[LAK on r2SCAN geometries] 3C polytype of SiC (F-43m) with beryllium substituting for 3.12% of the carbon at a dopant density of 1.5×10²¹ cm⁻³, regular array of uncharged dopant atoms, r2SCAN-optimized cell of the undoped host, site point group -42m, spin-orbit effects omitted (remark: not checked against measurements; another form is close in energy, and other methods may prefer it; the valence band edge is ill-defined): computed second-lowest minority-spin impurity band in the forbidden gap, mean energy relative to the valence band edge = 1.68 eV, computed bottom of the second-lowest minority-spin impurity band in the forbidden gap, referenced to the valence band top = 1.39 eV, computed maximum energy of the second-lowest minority-spin in-gap impurity band above the VBM = 1.93 eV, occupation of the second-lowest minority-spin in-gap impurity band = 0.0 %, Be character of the second-lowest minority-spin in-gap impurity band = 26 %, share of the second-lowest minority-spin intragap impurity band carried by the host atoms adjacent to the Be dopant = 34 %